* spinel CdIn2O4 (Fd-3m): DFT (PBE) ν_VRH 0.343, aggregate compressional wave velocity V_P 5.288 km s⁻¹, polycrystalline transverse sound velocity 2.584 km s⁻¹, Debye characteristic temperature from elastic data 354.3 K